- Cmcm TiSi2(021) on Fm-3m HfO2(110): r²SCAN+rVV10 (remark: this method failed a lab check: work of separation) interface separation energy 1.23 J/m^2
- Li2Se(111) (Fm-3m)/Bi2Se3(0001) (R-3m): r²SCAN+rVV10 interface separation energy 0.32 J/m^2, shortest interatomic distance across the interface 2.69 Å, interfacial dipole energy -0.38 eV
- TiAl3(101) (I4/mmm)/Nb4O5(100) (P4_2/nmc): r²SCAN+rVV10 interface separation energy 3.64 J/m^2, shortest interatomic distance across the interface 1.84 Å, contact potential across the interface 0.14 eV
- Pt(111) on Y2SiO5(−111) (X2 oxyorthosilicate structure): r²SCAN+rVV10 (remark: this method failed a lab check: a work of adhesion's change between two substrates) work of interfacial separation per unit area 1.21 J/m^2, adhesion work (no more than twice the surface energy of the metal) 1.21 J/m^2, contact angle 115 °
- GaSb(110) (F-43m)/SrSiO3(100) (C2/c): r²SCAN+rVV10 interface separation energy 0.70 J/m^2, shortest interatomic distance across the interface 1.94 Å, interfacial dipole energy 2.06 eV
- P-3m1 SrMg2As2(0001) on I-42m Cu2ZnGeS4(001): r²SCAN+rVV10 interface separation energy 0.98 J/m^2, shortest interatomic distance across the interface 2.32 Å, interfacial dipole energy -0.68 eV
- CeO2(110) (Fm-3m)/Si3Ge(112) (P-4m2) [diamond structure (110)]: r²SCAN+rVV10 interface separation energy 2.35 J/m^2, shortest interatomic distance across the interface 1.66 Å, interfacial dipole energy -1.54 eV
- 6H SiC(0001)A on F-43m BP(111)B: r²SCAN+rVV10 interface separation energy 5.60 J/m^2, shortest interatomic distance across the interface 1.83 Å, interfacial dipole energy -1.12 eV
- Pnma La2TiO5(001) on P-4m2 Si3Ge(112) [diamond structure (110)]: r²SCAN+rVV10 interface separation energy 1.82 J/m^2, shortest interatomic distance across the interface 1.67 Å, interfacial dipole energy -2.62 eV
- P63mc MoN(11-20) on C2/c Ta2O5(100): r²SCAN+rVV10 (remark: this method failed a lab check: work of separation) interface separation energy 2.56 J/m^2
- Si3Ge(112) (P-4m2) [diamond structure (110)]/BeTe(110) (F-43m): r²SCAN+rVV10 interface separation work (W_sep) 1.78 J/m^2, shortest interatomic distance across the interface 2.23 Å, dipole at the interface 0.56 eV
- P4/nmm BiOF(001) on Fm-3m Cs2TeCl6(100): r²SCAN+rVV10 interface separation energy 0.20 J/m^2, shortest interatomic distance across the interface 3.13 Å, interfacial dipole energy 0.30 eV
- Pnma BaH2(001) on Pm-3m Mg3NF3(100): r²SCAN+rVV10 interface separation energy 0.90 J/m^2, shortest interatomic distance across the interface 1.85 Å, interfacial dipole energy 0.16 eV
- TmAu(110) (Pm-3m)/BAs(110) (F-43m): r²SCAN+rVV10 (remark: this method failed a lab check: work of separation) interface separation energy 2.34 J/m^2
- NaTaO3(001)–Pd(001) interface: r²SCAN+rVV10 (remark: this method failed a lab check: a work of adhesion's change between two substrates) work of interfacial separation per unit area 1.18 J/m^2, adhesion work (no more than twice the surface energy of the metal) 1.18 J/m^2, contact angle 116 °
- Pm-3n V3Sn(110) on R-3m PdCoO2(0001): r²SCAN+rVV10 interface separation energy 6.04 J/m^2, shortest interatomic distance across the interface 2.37 Å, contact potential across the interface -0.68 eV
- BeP2(11-1) (C2/c)/HfO2(111) (Fm-3m): r²SCAN+rVV10 interface separation energy 1.41 J/m^2, shortest interatomic distance across the interface 1.58 Å, interfacial dipole energy 0.74 eV
- Cmcm TiSi2(021) on Im-3m Ir3Ge7(110): r²SCAN+rVV10 interface separation energy 2.51 J/m^2, shortest interatomic distance across the interface 2.33 Å, contact potential across the interface 0.28 eV
- Al(100) (Fm-3m)/FeB(210) (Pnma): r²SCAN+rVV10 interface separation energy 2.98 J/m^2, shortest interatomic distance across the interface 2.13 Å, contact potential across the interface -0.73 eV
- Si-terminated Ti3SiC2(0001)–Tl(0001) interface: r²SCAN+rVV10 work of interfacial separation per unit area 1.18 J/m^2, adhesion work (no more than twice the surface energy of the metal) 0.94 J/m^2, contact angle 0 °, equilibrium interfacial distance d0 2.52 Å
- P63/mmc Ti2AlC(0001) on Fm-3m LaBi(100): r²SCAN+rVV10 interface separation energy 2.18 J/m^2, shortest interatomic distance across the interface 2.72 Å, contact potential across the interface 0.95 eV
- R-3m Ba3As2O8(0001) on Pn-3m Cu2O(111): r²SCAN+rVV10 interface separation energy 0.97 J/m^2, shortest interatomic distance across the interface 1.92 Å, interfacial dipole energy -2.59 eV
- Pbcn FeAl3Si2(100) on Pnma SrIn2O4(100): r²SCAN+rVV10 (remark: this method failed a lab check: work of separation) interface separation energy 2.78 J/m^2
- PtS2(0001) (P-3m1)/CaSO4(100) (Cmcm): r²SCAN+rVV10 interface separation energy 0.32 J/m^2, shortest interatomic distance across the interface 3.07 Å, interfacial dipole energy 0.01 eV
- GeO2(110) (P4_2/mnm)/CuGaSe2(101) (I-42d): r²SCAN+rVV10 interface separation energy 0.79 J/m^2, shortest interatomic distance across the interface 1.96 Å, interfacial dipole energy 0.60 eV
- P42/mnm IrO2(100) on R-3m PtCoO2(01-12): r²SCAN+rVV10 interface separation energy 2.04 J/m^2, shortest interatomic distance across the interface 1.83 Å, contact potential across the interface 1.32 eV
- YMg(110) (Pm-3m)/AlN(11-20) (P6_3mc): r²SCAN+rVV10 (remark: this method failed a lab check: work of separation) interface separation energy 2.01 J/m^2
- NiS(02-21) (R3m)/ZnS(110) (F-43m): r²SCAN+rVV10 (remark: this method failed a lab check: work of separation) interface separation energy 0.62 J/m^2
- P63/mmc Ti(10-10) on P-3m1 Ag2F(01-11): r²SCAN+rVV10 interface separation energy 3.90 J/m^2, shortest interatomic distance across the interface 1.99 Å, contact potential across the interface -0.82 eV
- CdGeAs2(101) (I-42d)/ZrSiO4(100) (I4_1/amd): r²SCAN+rVV10 interface separation energy 0.56 J/m^2, shortest interatomic distance across the interface 2.35 Å, interfacial dipole energy 0.17 eV
- SrBi2Ta2O9(100) (Cmc2_1)/SrTiO3(100) (Pm-3m): r²SCAN+rVV10 interface separation energy 1.93 J/m^2, shortest interatomic distance across the interface 1.94 Å, interfacial dipole energy 1.31 eV
- LiCl(001)–TiN(001) interface: r²SCAN+rVV10 (remark: this method failed a lab check: a work of adhesion's change between two substrates) work of interfacial separation per unit area 0.35 J/m^2, adhesion work (no more than twice the surface energy of the metal) 0.35 J/m^2, contact angle 144 °